Computed values

According to r²SCAN+rVV10, rhombohedral Ni₂Te₄Br (R3̄m, No. 166) (orbitals: Br Ni Te) has a computed band gap E_g of an isolated single layer of 0.00 eV.
At the r²SCAN+rVV10 level, Sb2Te2S (R-3m) shows a computed band gap E_g of an isolated single layer of 0.93 eV.
At the r²SCAN+rVV10 level, hexagonal gadolinium(II) chloride (P6₃/mmc, No. 194) shows a computed band gap E_g of an isolated single layer of 0.94 eV.